Calculated properties

LAK on r2SCAN geometries run on indium gallium oxide (amorphous, 1 In per 1 Ga), O atom (bonded to 1 In and 2 Ga; 3.74 Å from the defect) at an O vacancy (charge +2; the missing O was bonded to 4 In; nearest metals In at 2.1 Å, In at 2.2 Å, In at 2.5 Å, In at 2.7 Å and Ga at 3.7 Å) (remark: such values missed their lab check; a learned potential made the glass) finished: electric quadrupole coupling constant C_Q of the O-17 nucleus = 4.10 MHz
LAK on r2SCAN geometries run on a-InGaZnO₄ (cooling rate 270 K/ps), O atom (bonded to 1 In and 2 Ga; 2.93 Å from the defect) at interstitial H (charge -1; as H on metal; nearest metals Zn at 1.6 Å, In at 2.1 Å, Ga at 2.3 Å, Ga at 2.9 Å and Ga at 3.0 Å) (remark: such values missed their lab check; a learned potential made the glass; usually not the lowest form at this charge) finished: electric quadrupole coupling constant C_Q of the O-17 nucleus = 4.35 MHz